Compound; System; Functional; Remark; ΔE_ads for the molecularly adsorbed state (negative = stable) [eV]
(-111) facet of monoclinic HfO2 bearing 2.3 terminal and 2.3 bridging hydroxyl (OH) groups per square nanometer; "bis(ethylcyclopentadienyl)ruthenium adsorbed on a full inhibitor layer of aniline (bound by aniline + OH* → C6H6N* + H2O; 4.6 per nm²), less one molecule per cell,, surface cell area 1.31 nm²"; r2SCAN+rVV10; not checked against measurements; -0.82
bare (100) face of TiN; "H2 adsorbed on a full inhibitor layer of butyltrihydroxysilane (bound by Si(nBu)(OH)3 → SiC4H11O3* + ½ H2; 5.6 per nm²), surface cell area 1.78 nm²"; r2SCAN+rVV10; this method missed its lab check on layers' densities and losses; -0.03
distorted cubic TaN(100), bare; "HfCl4 adsorbed on a full inhibitor layer of butylphosphonic acid (bound by BuPO3H2 → PC4H10O3* + ½ H2; 5.2 per nm²), surface cell area 1.54 nm²"; r2SCAN+rVV10; "not checked against measurements; includes a change in the slab's buckling; the ideal slab's distortion is peculiar to this cell"; -0.53
clean Cu(111) surface; "trihydrido(trimethylamine)aluminium adsorbed on a full inhibitor layer of butanethiol (bound by BuSH → C4H9S* + ½ H2; 6.1 per nm²), less one molecule per cell,, surface cell area 1.48 nm²"; optB88-vdW//r2SCAN+rVV10; "not checked against measurements; it binds more strongly between the inhibitors"; -0.56
α-cristobalite SiO2(101) surface with 4.9 NH2 groups per nm²; bis(cyclopentadienyl)ruthenium adsorbed, surface cell area 1.63 nm²; HSE06-D3(BJ)//r2SCAN+rVV10; "not checked against measurements; the slab has a lower form; the surface is metastable, as it has a lower form"; -0.85
bare Ru(0001); "dicobalt hexacarbonyl tert-butylacetylene adsorbed on a full inhibitor layer of (dimethylamino)trimethylsilane (bound by SiMe3(NMe2) → SiC5H14N* + ½ H2; 1.9 per nm²), less one molecule per cell,, 1.57 nm² cell"; r2SCAN+rVV10; not checked against measurements; -7.68
hydrogen-terminated silicon (110) surface with one H atom on each topmost Si; tricarbonyl(trimethylenemethane)ruthenium adsorbed, surface cell area 1.25 nm²; optB88-vdW//r2SCAN+rVV10; not checked against measurements; -0.50
clean W(110) surface; "tricarbonyl(trimethylenemethane)ruthenium adsorbed on a full inhibitor layer of aniline (bound by aniline → C6H6N* + ½ H2; 2.7 per nm²), surface cell area 1.48 nm²"; rev-vdW-DF2//r2SCAN+rVV10; not checked against measurements; -0.61
OH-terminated wz-CoO(0001), 5.7 bridge-bonded OH per nm², a model for cobalt's native oxide; "tetrakis(dimethylamido)hafnium adsorbed on a full inhibitor layer of ethanol (bound by EtOH + OH* → C2H5O* + H2O; 5.7 per nm²), less one molecule per cell,, surface cell area 1.40 nm²"; r2SCAN+rVV10; not checked against measurements; -0.67